DFT results

formula & case & functional & remark & ²H quadrupolar coupling constant (C_Q) [MHz] & quadrupolar asymmetry parameter ηQ \\
\hline
a-Ga-Zn-O (cation ratio Ga:Zn = 2:1) & H atom (neighbours Ga at 1.52 Å (which has 3 O); nearest O at 2.54 and 2.80 Å) at an O vacancy holding one H (charge -1; as H on metal; the missing O was bonded to 3 Ga; nearest metals Ga at 1.6 Å, Ga at 1.7 Å, Ga at 2.2 Å, Zn at 3.3 Å and Ga at 3.5 Å) & r2SCAN & such values missed their lab check, which had only other elements; a learned potential made the glass; metals trap two of the electrons & 0.085 & 0.03 \\
amorphous In-Ga-Zn-O (In:Ga:Zn = 2:1:2) & H atom (neighbours In at 1.75 Å (which has 5 O); nearest O at 2.57 and 2.79 Å) at an O vacancy holding two H (charge +2; as one H on metal and a hydroxyl; the missing O was bonded to 2 In and 1 Zn; nearest metals In at 1.8 Å, Zn at 2.5 Å, Zn at 2.7 Å, In at 2.8 Å and Zn at 3.2 Å) & HSE06 on r2SCAN geometries & such values missed their lab check, which had only other elements; a learned potential made the glass; the structure isn't a minimum in HSE06; includes a lasting rearrangement of the glass & 0.055 & 0.15 \\
a-In-Ga-O (cation ratio In:Ga = 1:5) & H atom (neighbours Ga at 1.58 Å (which has 3 O), Ga at 2.19 Å (5 O); nearest O at 2.62 and 2.66 Å) at an O vacancy holding one H (charge -1; as H on metal; the missing O was bonded to 3 Ga; nearest metals Ga at 2.0 Å, Ga at 2.2 Å, Ga at 2.2 Å, Ga at 3.4 Å and In at 3.5 Å) & HSE06 on r2SCAN geometries & such values missed their lab check, which had only other elements; a learned potential made the glass; it may ionize in a larger cell; metals trap two of the electrons, and in HSE06 such forms are almost never as stable as charge +1 & 0.083 & 0.09 \\
amorphous In-Ga-Zn oxide (In:Ga:Zn = 4:1:1) & H atom (neighbours Zn at 1.69 Å (which has 4 O), In at 1.80 Å (5 O); nearest O at 2.62 and 2.81 Å) at interstitial H (charge -1; as H on metal; nearest metals Zn at 1.7 Å, In at 1.8 Å, Ga at 2.8 Å, In at 3.3 Å and In at 3.4 Å) & r2SCAN & such values missed their lab check, which had only other elements; a learned potential made the glass; usually not the lowest form at this charge & 0.065 & 0.39 \\
a-In-Zn-O (cation ratio In:Zn = 1:1) & H atom (of a hydroxyl; nearest O at 1.010 and 1.53 Å; its O has In at 2.07 Å (which has 5 O), In at 2.30 Å (6 O), In at 2.47 Å (6 O)) at interstitial H (charge +1; as a hydroxyl; nearest metals In at 2.6 Å, Zn at 2.6 Å, In at 2.6 Å, In at 2.7 Å and In at 3.2 Å) & HSE06 on r2SCAN geometries & such values missed their lab check, which had only other elements; a learned potential made the glass & 0.165 & 0.10 \\
amorphous In-Ga-Zn-O (In:Ga:Zn = 1:4:1) & H atom (neighbours Ga at 1.70 Å (which has 4 O), Zn at 1.84 Å (3 O); nearest O at 2.56 and 2.72 Å) at an O vacancy holding one H (charge +1; as H on metal; the missing O was bonded to 1 In, 1 Ga and 1 Zn; nearest metals Ga at 2.1 Å, Zn at 2.1 Å, In at 2.7 Å, Ga at 2.7 Å and Zn at 3.1 Å) & r2SCAN & such values missed their lab check, which had only other elements; a learned potential made the glass & 0.067 & 0.07 \\
a-Ga-Zn-O (cation ratio Ga:Zn = 5:1) & H atom (neighbours Ga at 1.71 Å (which has 4 O), Zn at 1.74 Å (4 O); nearest O at 2.56 and 2.57 Å) at interstitial H (charge -1; as H on metal; nearest metals Ga at 1.7 Å, Zn at 1.7 Å, Ga at 3.0 Å, Ga at 3.1 Å and Ga at 3.2 Å) & HSE06 on r2SCAN geometries & such values missed their lab check, which had only other elements; a learned potential made the glass; usually not the lowest form at this charge; includes a lasting rearrangement of the glass & 0.072 & 0.15 \\
a-In-Ga-O (cation ratio In:Ga = 2:1) & H atom (of a hydroxyl; nearest O at 0.974 and 1.72 Å; its O has In at 2.09 Å (which has 4 O), In at 2.35 Å (7 O), In at 2.53 Å (6 O)) at interstitial H (charge -1; as a hydroxyl; nearest metals Ga at 2.3 Å, In at 2.4 Å, In at 2.5 Å, In at 2.7 Å and In at 2.8 Å) & r2SCAN & such values missed their lab check, which had only other elements; a learned potential made the glass; it may ionize in a larger cell; metals trap two of the electrons, and in HSE06 such forms are almost never as stable as charge +1 & 0.256 & 0.06 \\
a-In-Zn-O (cation ratio In:Zn = 5:1) & H atom (of a hydroxyl; nearest O at 0.972 and 2.27 Å; its O has In at 2.22 Å (which has 6 O), In at 2.29 Å (5 O), In at 2.40 Å (6 O)) at interstitial H (charge -1; as a hydroxyl; nearest metals Zn at 2.6 Å, In at 2.6 Å, In at 2.7 Å, In at 2.8 Å and In at 2.8 Å) & HSE06 on r2SCAN geometries & such values missed their lab check, which had only other elements; a learned potential made the glass; it may ionize in a larger cell; metals trap two of the electrons, and in HSE06 such forms are almost never as stable as charge +1; includes a lasting rearrangement of the glass & 0.280 & 0.02 \\
InGaZnO4 (amorphous) & H atom (neighbours In at 1.79 Å (which has 4 O), In at 2.30 Å (4 O); nearest O at 2.61 and 2.76 Å) at an O vacancy with one H 2.3 Å away (charge -1; as H on metal; the missing O was bonded to 3 In and 1 Ga; the metals nearest to the vacant site are In at 1.9 Å, In at 1.9 Å, Ga at 2.1 Å, In at 2.6 Å and Ga at 3.6 Å) & HSE06 on r2SCAN geometries & such values missed their lab check, which had only other elements; a learned potential made the glass; it may ionize in a larger cell; metals trap two of the electrons, and in HSE06 such forms are almost never as stable as charge +1 & 0.051 & 0.22 \\
amorphous In-Ga-Zn-O (In:Ga:Zn = 1:2:1) & H atom (of a hydroxyl; nearest O at 0.973 and 2.03 Å; its O has Ga at 1.87 Å (which has 4 O), Zn at 2.28 Å (3 O), In at 2.41 Å (6 O)) at interstitial H (charge -1; as a hydroxyl; nearest metals Zn at 2.2 Å, Ga at 2.2 Å, In at 2.7 Å, Zn at 2.8 Å and Ga at 3.1 Å) & LAK on r2SCAN geometries & such values missed their lab check, which had only other elements; a learned potential made the glass; metals trap two of the electrons, and in HSE06 such forms are almost never as stable as charge +1 & 0.275 & 0.04 \\
a-Ga-Zn-O (cation ratio Ga:Zn = 1:5) & H atom (neighbours Zn at 1.62 Å (which has 3 O), Zn at 1.71 Å (3 O); nearest O at 2.53 and 2.73 Å) at interstitial H (charge -1; as H on metal; nearest metals Zn at 1.6 Å, Zn at 1.7 Å, Zn at 2.5 Å, Zn at 3.0 Å and Ga at 3.0 Å) & r2SCAN & such values missed their lab check, which had only other elements; a learned potential made the glass; usually not the lowest form at this charge; includes a lasting rearrangement of the glass & 0.060 & 0.52 \\
amorphous In-Ga-Zn-O (In:Ga:Zn = 1:3:2) & H atom (of a hydroxyl; nearest O at 0.983 and 1.80 Å; its O has Zn at 1.95 Å (which has 5 O), In at 2.10 Å (6 O)) at interstitial H (charge +1; as a hydroxyl; nearest metals Zn at 2.3 Å, In at 2.6 Å, Ga at 2.8 Å, Zn at 2.9 Å and Ga at 2.9 Å) & HSE06 on r2SCAN geometries & such values missed their lab check, which had only other elements; a learned potential made the glass; includes a lasting rearrangement of the glass & 0.237 & 0.09 \\
amorphous In-Ga-Zn oxide (In:Ga:Zn = 1:1:2) & H atom (neighbours Zn at 1.61 Å (which has 3 O), Ga at 1.76 Å (4 O); nearest O at 2.36 and 2.46 Å) at interstitial H (charge -1; as H on metal; nearest metals Zn at 1.6 Å, Ga at 1.8 Å, Zn at 2.9 Å, Ga at 3.0 Å and Ga at 3.3 Å) & HSE06 on r2SCAN geometries & such values missed their lab check, which had only other elements; a learned potential made the glass; usually not the lowest form at this charge; includes a lasting rearrangement of the glass & 0.089 & 0.14 \\
amorphous In-Ga-Zn-O (In:Ga:Zn = 5:1:3) & H atom (neighbours Zn at 1.73 Å (which has 4 O), In at 1.96 Å (5 O); nearest O at 2.51 and 2.61 Å) at an O vacancy holding one H (charge -1; as H on metal; the missing O was bonded to 1 In, 1 Ga and 1 Zn; nearest metals Zn at 1.5 Å, In at 2.1 Å, Ga at 2.5 Å, Zn at 3.3 Å and Zn at 3.4 Å) & r2SCAN & such values missed their lab check, which had only other elements; a learned potential made the glass; it may ionize in a larger cell; metals trap two of the electrons, and in HSE06 such forms are almost never as stable as charge +1 & 0.035 & 0.88 \\
a-Ga-Zn-O (cation ratio Ga:Zn = 1:1) & H atom (of a hydroxyl; nearest O at 1.013 and 1.57 Å; its O has Ga at 1.83 Å (which has 4 O), Ga at 1.92 Å (5 O)) at interstitial H (charge +1; as a hydroxyl; nearest metals Zn at 2.5 Å, Ga at 2.5 Å, Ga at 2.5 Å, Ga at 2.6 Å and Zn at 2.8 Å) & LAK on r2SCAN geometries & such values missed their lab check, which had only other elements; a learned potential made the glass; includes a lasting rearrangement of the glass & 0.158 & 0.17 \\
a-Ga-Zn-O (cation ratio Ga:Zn = 1:2) & H atom (of a hydroxyl; nearest O at 0.996 and 1.68 Å; its O has Zn at 2.00 Å (which has 4 O), Zn at 2.06 Å (4 O), Ga at 2.12 Å (3 O)) at interstitial H (charge -1; as a hydroxyl; nearest metals Zn at 2.5 Å, Ga at 2.5 Å, Zn at 2.6 Å, Ga at 2.7 Å and Zn at 2.8 Å) & LAK on r2SCAN geometries & such values missed their lab check, which had only other elements; a learned potential made the glass; it may ionize in a larger cell; metals trap two of the electrons, and in HSE06 such forms are almost never as stable as charge +1 & 0.203 & 0.04 \\
amorphous In-Ga-Zn-O (In:Ga:Zn = 5:1:6) & H atom (of a hydroxyl; nearest O at 1.016 and 1.51 Å; its O has Zn at 2.07 Å (which has 4 O), In at 2.22 Å (6 O), In at 2.35 Å (6 O)) at interstitial H (charge -1; as a hydroxyl; nearest metals Zn at 2.2 Å, Zn at 2.4 Å, In at 2.5 Å, Zn at 2.7 Å and In at 2.7 Å) & LAK on r2SCAN geometries & such values missed their lab check, which had only other elements; a learned potential made the glass; it may ionize in a larger cell; metals trap two of the electrons, and in HSE06 such forms are almost never as stable as charge +1 & 0.150 & 0.08 \\
amorphous In-Ga-Zn-O (In:Ga:Zn = 3:2:1) & H atom (neighbours In at 1.83 Å (which has 5 O), In at 1.90 Å (5 O); nearest O at 2.40 and 2.44 Å) at interstitial H (charge -1; as H on metal; nearest metals In at 1.8 Å, In at 1.9 Å, Zn at 3.0 Å, In at 3.2 Å and Ga at 3.2 Å) & r2SCAN & such values missed their lab check, which had only other elements; a learned potential made the glass; usually not the lowest form at this charge; includes a lasting rearrangement of the glass & 0.083 & 0.03 \\